Computed values

crystal  symmetry  case  method  remark  electron affinity at the semilocal level [eV]  ionization potential (semilocal DFT) [eV]
Li2PbGeS4  I-42m  (101) surface  r2SCAN+rVV10  -  2.93  5.53
tetragonal CdTl2GeTe4  I-42m, No. 121  (110) surface plane  r2SCAN+rVV10  about 1.0 eV more on a face of like energy  3.84  4.30
orthorhombic MnCs2F8  Pnma, No. 62  (001) surface plane  r2SCAN+rVV10  the crystal distorts in a learned potential  7.43  8.16
monoclinic AsSe2  C2/m, No. 12  (001) surface plane  r2SCAN+rVV10  -  4.26  4.88
tetragonal Al2BeSiN4  I-42m, No. 121  (110) surface plane  r2SCAN+rVV10  from the mean of two faces 1.3 eV apart  2.68  6.69
Al4GeC4  P63mc  (10-10) surface  r2SCAN+rVV10  a learned potential puts a cut that couldn't be used 0.61 J/m² lower  3.41  4.54
rhombohedral Nb3TiO6  R-3, No. 148  (10-11) surface plane  r2SCAN+rVV10  -  3.96  4.67
Bi2O2Te  I4/mmm  (112) surface  r2SCAN+rVV10  -  4.28  4.44
orthorhombic PbCa3S4  Pmmm, No. 47  (010) surface plane  r2SCAN+rVV10  from the mean of two faces 0.5 eV apart  2.26  4.35
trigonal Mg2BaSb2  P-3m1, No. 164  (10-11) surface plane  r2SCAN+rVV10  -  2.71  3.86
rhombohedral LiGe3SbTe5  R3m, No. 160  (11-20) surface plane  r2SCAN+rVV10  a learned potential puts a cut that couldn't be used 0.14 J/m² lower  4.09  4.90
ZnBe2Te3  Cc  (010) surface  r2SCAN+rVV10  -  3.07  5.39